Formula & Symmetry & Functional & Result \\
\hline
Fe$_2$Sc$_2$O$_7$ & Fd-3m, No. 227 & r²SCAN+U & imaginary part of the interband dielectric function at 0.5 eV 5.6; imaginary part of the interband dielectric function at 0.75 eV 10; imaginary part of the interband dielectric function at 1 eV 7.5; imaginary part of the interband dielectric function at 1.25 eV 8.3; imaginary part of the interband dielectric function at 1.5 eV 3.9; imaginary part of the interband dielectric function at 2 eV 3.2 \\
Mg$_2$Ir & I4/mcm, No. 140 & r²SCAN & imaginary part of the interband dielectric function at 3 eV 8.0; imaginary part of the interband dielectric function at 5 eV 6.4 \\
BaAu & Cmcm, No. 63 & r²SCAN & imaginary part of the interband dielectric function at 0.5 eV 24; imaginary part of the interband dielectric function at 0.75 eV 19; imaginary part of the interband dielectric function at 1 eV 15; imaginary part of the interband dielectric function at 1.25 eV 16; imaginary part of the interband dielectric function at 1.5 eV 12; imaginary part of the interband dielectric function at 2 eV 5.6 \\
Sr3Ag9Zn2 & Immm & r²SCAN & imaginary part of the interband dielectric function at 3 eV 3.4; imaginary part of the interband dielectric function at 5 eV 3.6 \\
Sc4IrPt3 & Pmmm & r²SCAN & imaginary part of the interband dielectric function at 3 eV 3.9; imaginary part of the interband dielectric function at 5 eV 18 \\
Ta4Zn5 & I4/mmm & r²SCAN & imaginary part of the interband dielectric function at 0.5 eV 27; imaginary part of the interband dielectric function at 0.75 eV 20; imaginary part of the interband dielectric function at 1 eV 27; imaginary part of the interband dielectric function at 1.25 eV 26; imaginary part of the interband dielectric function at 1.5 eV 23; imaginary part of the interband dielectric function at 2 eV 18 \\
CaPd$_4$As$_2$ & P4$_2$/mnm, No. 136 & r²SCAN & imaginary part of the interband dielectric function at 0.5 eV 80; imaginary part of the interband dielectric function at 0.75 eV 73; imaginary part of the interband dielectric function at 1 eV 40; imaginary part of the interband dielectric function at 1.25 eV 28; imaginary part of the interband dielectric function at 1.5 eV 20; imaginary part of the interband dielectric function at 2 eV 14 \\
MgNi$_3$N & Pm-3m, No. 221 & r²SCAN & imaginary part of the interband dielectric function at 0.5 eV 50; imaginary part of the interband dielectric function at 0.75 eV 18; imaginary part of the interband dielectric function at 1 eV 14; imaginary part of the interband dielectric function at 1.25 eV 11; imaginary part of the interband dielectric function at 1.5 eV 11; imaginary part of the interband dielectric function at 2 eV 11 \\
Pd$_3$Au$_2$Bi$_2$ & C2/m, No. 12 & r²SCAN & imaginary part of the interband dielectric function at 0.5 eV 39; imaginary part of the interband dielectric function at 0.75 eV 37; imaginary part of the interband dielectric function at 1 eV 35; imaginary part of the interband dielectric function at 1.25 eV 34; imaginary part of the interband dielectric function at 1.5 eV 30; imaginary part of the interband dielectric function at 2 eV 22 \\
PdPt$_3$Ga$_2$ & Pmc2$_1$, No. 26 & r²SCAN & imaginary part of the interband dielectric function at 3 eV 12; imaginary part of the interband dielectric function at 5 eV 7.0 \\
CaHg$_3$ & P6$_3$/mmc, No. 194 & r²SCAN & imaginary part of the interband dielectric function at 0.5 eV 97; imaginary part of the interband dielectric function at 0.75 eV 36; imaginary part of the interband dielectric function at 1 eV 20; imaginary part of the interband dielectric function at 1.25 eV 16; imaginary part of the interband dielectric function at 1.5 eV 12; imaginary part of the interband dielectric function at 2 eV 19 \\
Y$_2$AgAu$_3$ & P4mm, No. 99 & r²SCAN & imaginary part of the interband dielectric function at 0.5 eV 12; imaginary part of the interband dielectric function at 0.75 eV 9.9; imaginary part of the interband dielectric function at 1 eV 11; imaginary part of the interband dielectric function at 1.25 eV 15; imaginary part of the interband dielectric function at 1.5 eV 19; imaginary part of the interband dielectric function at 2 eV 20 \\
NaVSe$_2$ & R-3m, No. 166 & r²SCAN & imaginary part of the interband dielectric function at 3 eV 5.9; imaginary part of the interband dielectric function at 5 eV 6.1 \\
SrZnAl$_3$ & Cmcm, No. 63 & r²SCAN & imaginary part of the interband dielectric function at 0.5 eV 31; imaginary part of the interband dielectric function at 0.75 eV 32; imaginary part of the interband dielectric function at 1 eV 19; imaginary part of the interband dielectric function at 1.25 eV 18; imaginary part of the interband dielectric function at 1.5 eV 23; imaginary part of the interband dielectric function at 2 eV 28 \\
SrMgIn$_{11}$ & C2/m, No. 12 & r²SCAN & imaginary part of the interband dielectric function at 0.5 eV 170; imaginary part of the interband dielectric function at 0.75 eV 118; imaginary part of the interband dielectric function at 1 eV 96; imaginary part of the interband dielectric function at 1.25 eV 60; imaginary part of the interband dielectric function at 1.5 eV 40; imaginary part of the interband dielectric function at 2 eV 23 \\
TiCoRhGe & F-43m, No. 216 & r²SCAN & imaginary part of the interband dielectric function at 0.5 eV 0.03; imaginary part of the interband dielectric function at 0.75 eV 0.05; imaginary part of the interband dielectric function at 1 eV 15; imaginary part of the interband dielectric function at 1.25 eV 20; imaginary part of the interband dielectric function at 1.5 eV 16; imaginary part of the interband dielectric function at 2 eV 17 \\
HfTa$_2$AlC$_2$ & P6$_3$/mmc, No. 194 & r²SCAN & imaginary part of the interband dielectric function at 3 eV 17; imaginary part of the interband dielectric function at 5 eV 9.7 \\
V2CTe2 & R-3m & r²SCAN+rVV10 & imaginary part of the interband dielectric function at 3 eV 18; imaginary part of the interband dielectric function at 5 eV 7.6 \\
Sc$_2$Rh$_5$Ge & Pbam, No. 55 & r²SCAN & imaginary part of the interband dielectric function at 0.5 eV 92; imaginary part of the interband dielectric function at 0.75 eV 58; imaginary part of the interband dielectric function at 1 eV 36; imaginary part of the interband dielectric function at 1.25 eV 18; imaginary part of the interband dielectric function at 1.5 eV 17; imaginary part of the interband dielectric function at 2 eV 24 \\
ScGa$_2$Al$_6$ & C2/m, No. 12 & r²SCAN & imaginary part of the interband dielectric function at 0.5 eV 157; imaginary part of the interband dielectric function at 0.75 eV 105; imaginary part of the interband dielectric function at 1 eV 82; imaginary part of the interband dielectric function at 1.25 eV 64; imaginary part of the interband dielectric function at 1.5 eV 52; imaginary part of the interband dielectric function at 2 eV 38 \\
BaAu2Al2 & C2/c & r²SCAN & imaginary part of the interband dielectric function at 3 eV 8.9; imaginary part of the interband dielectric function at 5 eV 5.7 \\
Hf$_3$NbB$_4$ & Amm2, No. 38 & r²SCAN & imaginary part of the interband dielectric function at 3 eV 12; imaginary part of the interband dielectric function at 5 eV 10 \\
YHgPb$_2$ & P4/mmm, No. 123 & r²SCAN & imaginary part of the interband dielectric function at 0.5 eV 91; imaginary part of the interband dielectric function at 0.75 eV 40; imaginary part of the interband dielectric function at 1 eV 33; imaginary part of the interband dielectric function at 1.25 eV 25; imaginary part of the interband dielectric function at 1.5 eV 23; imaginary part of the interband dielectric function at 2 eV 19 \\
SrMg$_3$Ir & Pm-3m, No. 221 & r²SCAN & imaginary part of the interband dielectric function at 3 eV 12; imaginary part of the interband dielectric function at 5 eV 3.8 \\